Computed values

When P-4m2 InGaSb2(100) [zincblende (110)] on F-43m AlP(110) is calculated with r2SCAN+rVV10, the ideal work of separation (W_sep) is 0.74 J m-2, the shortest interatomic distance across the interface is 2.33 Å and the interfacial dipole shift is -0.52 eV.